a-Zn₀.₄₄Ge₀.₃W₀.₂In₀.₀₆Ox by r2SCAN with HSE06's shift (remark: a learned potential made the glass) => computed Tauc gap 4.12 eV, refractive index n at λ = 633 nm 1.899
amorphous Sb39S34Se27 by r2SCAN (remark: a learned potential made the glass) => static k value 19.9
amorphous silicon aluminum oxynitride (Si₀.₉₅Al₀.₀₅O₁.₅₃₆N₀.₂₉₃) by r2SCAN (remark: a learned potential made the glass) => static k value 4.38
amorphous Si58Li25B17 oxide by r2SCAN+rVV10 (remark: a learned potential made the glass) => density 2.266 g/cc, Young's modulus 62.3 GPa, average coordination number of the cations 3.76, average bond distance 1.670 angstrom, formation energy per atom (E_form) -2.81 eV/atom
amorphous Fe61B17Ta15C7 by r2SCAN (remark: a learned potential made the glass) => density 9.512 g/cc, CN_avg 12.0, average bond distance 2.522 angstrom, formation energy per atom (E_form) 0.0418 eV/atom
a-Se₀.₅₃₅As₀.₂₄Ge₀.₁₁₅Sb₀.₁₁ by a learned potential => density 4.461 g/cc, atomic density (N) 32.77 atoms/nm³, ⟨CN⟩ 2.618
amorphous Zn63Ga37 oxide by r2SCAN with HSE06's shift (remark: a learned potential made the glass) => refractive index n at λ = 633 nm 1.960
a-Ge₀.₄₇Se₀.₃Si₀.₂₃ by r2SCAN with HSE06's shift (remark: a learned potential made the glass) => refractive index n at λ = 1550 nm 3.653
amorphous silicon boron lanthanum yttrium oxynitride (Si₀.₅B₀.₂₈La₀.₁₇Y₀.₀₅O₀.₈₇₅N₀.₅₈₃) by r2SCAN with HSE06's shift (remark: a learned potential made the glass) => refractive index n at λ = 633 nm 1.824
a-La₀.₆₂Ti₀.₂₆Sr₀.₁₂Ox by r2SCAN (remark: a learned potential made the glass) => static k value 22.7
amorphous aluminum boron lanthanum oxynitride (Al₀.₅₃B₀.₃₉La₀.₀₈O₀.₆₇₃N₀.₅₅₁) by r2SCAN with HSE06's shift (remark: a learned potential made the glass) => refractive index n at λ = 633 nm 1.870
a-Nb₀.₉₄Si₀.₀₆Ox by r2SCAN with HSE06's shift (remark: a learned potential made the glass) => computed Tauc gap 4.16 eV
a-La₀.₆₄Zr₀.₃₆Ox by r2SCAN (remark: a learned potential made the glass) => static k value 27.0
amorphous Sb32Ge6Se50Te12 by r2SCAN with HSE06's shift (remark: a learned potential made the glass; this method failed a lab check: Tauc gap, between like materials) => computed Tauc gap 1.28 eV
a-Sn₀.₇₈In₀.₁₇Si₀.₀₅Ox by r2SCAN (remark: a learned potential made the glass) => static k value 14.0
amorphous Sb60Si9S31 by r2SCAN+rVV10 (remark: a learned potential made the glass) => density 4.749 g/cc, Young's modulus 25.2 GPa, CN_avg 2.85, average bond distance 2.644 angstrom, formation energy per atom (E_form) -0.138 eV/atom
a-B₀.₄₂N₀.₃₆C₀.₂₂ (3.137 g/cm3) by r2SCAN+rVV10 (remark: a learned potential made the glass) => Young's modulus 571 GPa, CN_avg 3.79, average bond distance 1.553 angstrom, formation energy per atom (E_form) -0.416 eV/atom, hydrostatic pressure 13 GPa
amorphous Mo₀.₅₄Fe₀.₄P₀.₀₆ alloy by r2SCAN (remark: a learned potential made the glass) => density 9.019 g/cc, average bond distance 2.737 angstrom, formation energy per atom (E_form) 0.207 eV/atom
a-Hf₀.₅Nb₀.₅Ox by r2SCAN (remark: a learned potential made the glass) => static k value 19.4
a-S₀.₆₇₂As₀.₁₈Se₀.₁₄₈ by r2SCAN+D3 (remark: a learned potential made the glass) => formation energy per atom (ΔEf) 0.0274 eV/atom
amorphous Fe₀.₄₆Ni₀.₄₁Hf₀.₁₃ alloy by r2SCAN (remark: a learned potential made the glass) => density 9.617 g/cc, CN_avg 12.5, average bond distance 2.615 angstrom, formation energy per atom (E_form) -0.0635 eV/atom
a-Se₀.₄₁Ge₀.₃₅As₀.₂₄ by HSE06 (remark: a learned potential made the glass) => computed Eg excluding tail states 1.76 eV
a-La₀.₅Ba₀.₂₅Zr₀.₂₅Ox by r2SCAN+rVV10 (remark: a learned potential made the glass) => density 5.754 g/cc, Young's modulus 67.6 GPa, average coordination number of the cations 6.22, average bond distance 2.448 angstrom, formation energy per atom (E_form) -3.54 eV/atom
amorphous Ca₀.₆₄Ti₀.₂₆La₀.₁ alloy by r2SCAN (remark: a learned potential made the glass) => density 2.397 g/cc, CN_avg 12.1, average bond distance 3.669 angstrom, formation energy per atom (E_form) 0.215 eV/atom